DFT results

At the r2SCAN level, the (01-12) rhombohedral NaSr3TaO6 surface in R-3c, #167 (terminated by a half layer of NaSr over O) shows a surface energy σ of 1.1 J/m^2.
According to r2SCAN, the (1 1 2) tetragonal CaCuO2 surface in P4/mmm, #123 (terminated by a half layer of O over CaCu, from the bulk band edges) has a conduction band minimum below the vacuum level of 4.4 eV.
According to r2SCAN+rVV10 with HSE06 band edges, a Nb_Ti center in monoclinic Hf2TiS6 in C2/m, #12 has a zero-phonon energy for hole capture at a centre of charge 0 of 0.92 eV, a Franck–Condon relaxation energy on hole trapping by the 0 charge state of 0.31 eV, an avg. phonon energy (h⁺ capture at q = 0) of 36 meV, a Huang–Rhys factor S (lower bound, hole capture, q = 0) of 8.6, a classical barrier for nonradiative hole capture in charge state 0 of 0.30 eV and a luminescence peak if a centre of charge 0 captures a hole radiatively of 0.61 eV.
At the HSE06 level, Cd_Ga–Fe_Ga in wurtzite GaN in P63mc, #186 (remark: another spin is within 0.1 eV) shows a magnetic moment (q = +1) of 3 Bohr magnetons.
According to r2SCAN with HSE06 band edges, a V_Cu center in hexagonal Dy3CuGeSe7 in P63, #173 (optimal growth conditions for forming the defect) (remark: further charges may be stable) has a defect formation energy at the valence band maximum (q = +1) of 1.16 eV, a defect formation energy at the valence band maximum (q = 0) of 1.16 eV and a defect formation energy at the valence band maximum (q = -1) of 1.39 eV.
According to r2SCAN, the (1 0 0) cubic DyP surface in Fm-3m, #225 (terminated by DyP over DyP) has a vacuum work function of 4.1 eV.
According to DD-RSH-CAM, O vacancy in BaAl2Sb2O7 in R32 (site 18f at -0.0 0.59 0.07) has a (2+/+) level relative to the valence band maximum of 2.73 eV, a (2+/+) level's depth below the conduction band minimum of 3.06 eV, a (+/0) level relative to the valence band maximum of 2.74 eV, a (+/0) level's depth below the conduction band minimum of 3.05 eV, a (0/-) level relative to the valence band maximum of 5.49 eV and a (0/-) level's depth below the conduction band minimum of 0.30 eV.
According to HSE06, a Ba_i center in Ruddlesden-Popper Ba2SnO4 in I4/mmm, #139 (remark: further charges may be stable) has a (2+/+) level relative to the valence band maximum of 4.30 eV, a (2+/+) level's depth below the conduction band minimum of 0.07 eV, a (+/0) level relative to the valence band maximum of 4.35 eV and a (+/0) level's depth below the conduction band minimum of 0.02 eV.